B20 cobalt monosilicide, selenium dissolved at low concentration
functional: r2SCAN
remark: it replaces Si; with a chemical potential of -0.96 eV for the replaced atom
heat of solution from its element: 2.10 eV

smirnite (Bi2O2(TeO3)), Bi vacancy, multiplicity 4, Wyckoff letter c, fractional position 0.38, 0.25, 0.48
functional: HSE06
remark: further charges may be stable
transition level above valence band (+2/+1): 0.33 eV
transition level below conduction band (+2/+1): 2.81 eV
transition level above valence band (+1/-1): 1.35 eV
transition level below conduction band (+1/-1): 1.79 eV
transition level above valence band (-1/-3): 1.37 eV
transition level below conduction band (-1/-3): 1.77 eV

monoclinic tantalum diantimonide [C2/m], (10-1) surface, terminated by Sb over Sb and Ta
functional: r2SCAN
surface energy: 0.9 J/m2

tetragonal AgCuCdSiSe4 [I-4], P substitutional on Si, in the growth regime where the defect forms most readily
functional: r²SCAN with HSE06 band edges
formation energy with Fermi level in mid gap: 1.45 eV

corundum-type vanadium trioxide [R-3c], (0001) surface, terminated by V over 3 O
functional: r2SCAN
tensile surface stress averaged over directions: -1.7 N/m

rhombohedral BaZr4(PO4)6 [R-3], antisite Zr on the Ba sublattice
functional: r²SCAN with HSE06 band edges
remark: further charges may be stable
transition level above valence band (+2/+1): 3.64 eV
transition level below conduction band (+2/+1): 2.79 eV
transition level above valence band (+1/0): 4.36 eV
transition level below conduction band (+1/0): 2.07 eV
transition level above valence band (0/-1): 5.81 eV
transition level below conduction band (0/-1): 0.62 eV

tetragonal ordered CuIn0.5Al0.5Se2 [I-4], Sn substitutional on In
functional: r²SCAN with HSE06 band edges
unpaired electrons (charge +1): 0.00
unpaired electrons (charge 0): 1
unpaired electrons (charge -1): 0.00

monoclinic indium gallium zinc oxide [P2/m], Si-Zn pair (Si(Ga)–Zn(Ga)), modeled as an ordered alloy
functional: HSE06
remark: shallow levels aren't counted
highest stable charge: 1 e
lowest stable charge: 0 e